reaction Al(OH)2(H2O)-OAl(OH)2(H2O) + HO2⁻ (aq, Al-O cleavage, anion O-O bond kept, Al2O3 cluster model), extra explicit waters: 3, etchant: 1 M, path: new group binds to the metal first by ωB97M-V/SMD//B3LYP-D4 (remark: this method missed its lab check; in ωB97M-V/SMD it lies below a neighboring minimum, so is no barrier from that side; includes the metal's uptake of water; the metal may hold too few waters; forms with a further bridge, which can be much lower, were left out) -> Gibbs energy of activation Δ‡G for TS1 measured from the isolated reactants (formation of the Al-O bond, 25 °C) -23.1 kJ/mol, ΔG(TS2, 2 H transfers) vs. separated reactants at 25 °C -24.7 kJ/mol
hydrolysis of the Si–O bond of Si(CH3)2(OH)-OSiH3 (a low-k organosilicate cluster model) in aqueous solution, associative route in pure H₂O, 3 explicit waters in addition to the reactants by r2SCAN-D4/SMD//B3LYP-D4 (remark: this method missed its lab check; in ωB97M-V/SMD it lies below a neighboring minimum, so is no barrier from that side) -> ΔG‡(TS1) relative to separated reactants (Si–O formation + 2 H transfers, 25 °C) 103.2 kJ/mol, ΔG(separated reactants → TS2) for Si–O bond cleavage with 2 transfers of H at 25 °C 113.0 kJ/mol